Computed values

| Compound | Space group | Case | Theory | Remark | Result |
|---|---|---|---|---|---|
| Y-Sc-Ru-Ni compound YScRu3Ni | R3m, No. 160 | - | MACE-MPA-0 (machine-learned potential) | - | mixing energy relative to Sc2Ru3Ni and Y2Ru3Ni in the R-3m structure 8.614 meV atom⁻¹ |
| Ir2RhAl8 | - | (001) film, about 11 Å thick (on the ordered crystal's own axes), with Pt for the outermost Al | HSEsol | - | computed bandgap 0.0 eV |
| Sr2VInAl2S8 | P-42m | - | HSE06 | - | net magnetic moment μ 0.1 μ_B/atom |
| Ca-Mg-Au-Al compound Ca2MgAu3Al4 | C222, No. 21 | point defect Pb_Al (site 1 of 3), sublattice concentration 1/12 | vdW-DF-cx | - | density of electronic states g(E) within roughly 0.4 eV on either side of the Fermi level 0.490 states/eV per atom |
| Cs-Na-Tl-Bi compound CsNaTlBi | R3m, No. 160 | neutral point defect Tl_i, 32-atom supercell, referenced to the pure elements | LDA | doubtful: it includes the strain energy of another functional's geometry | ΔEf 0.5 eV |
| Ni3Sn2 | R-3m | (10-11) surface, 17.6 Å film | HISS | doubtful: it includes the strain energy of another functional's geometry | E_surf 1.4 J m-2 |
| zirconium titanium oxide ZrTiO4 | P-421m, No. 113 | (100)-oriented surface, 9.4 Å thick | rSCAN | - | conduction band minimum below the vacuum level 4.5 eV |
| AuAg2Sn | P4/mmm | Cu substituting for Ag, 1 in 16 | r2SCAN | - | unit-cell parameter a 4.146 Å; c lattice constant 4.353 Å; mean distance between the dopant and its 12 nearest neighbours 2.929 Å; change in average atomic volume -0.969 % |
| barium gallium silicide Ba3Ga4Si2 | C2/m, No. 12 | - | HSEsol | - | density of electronic states g(E) within roughly 0.4 eV on either side of the Fermi level 0.359 states/eV per atom |
| Nb4Hf2CN5 | P3m1, No. 156 | neutral point defect V_N (site 4 of 5), 48-atom supercell, referenced to the pure elements | HSE06 | doubtful: it includes the strain energy of another functional's geometry | ΔEf 3.1 eV |
| Cs2AgCuO4 | Amm2 | (010) surface, 5.2 Å film | HISS | - | computed bandgap 3.7 eV |
| scandium indium nitride ScIn2N3 | Cc, No. 9 | point defect Mg_In (site 2 of 2), sublattice concentration 1/12 | r2SCAN+rVV10 | - | substitution energy 0.3 eV |